| formula | space group | system | method | result |
|---|---|---|---|---|
| Ba3HfTi2O9 | Pmm2, #25 | - | RPBE | electron band mass 0.83 m_0 |
| FeAl | Pm-3m, #221 | biaxial ε_∥ = -1.2%, (001) plane | MEAM (force field) | strain energy 1.067 meV atom⁻¹; average in-plane stress (tensile positive) -1.083 GPa |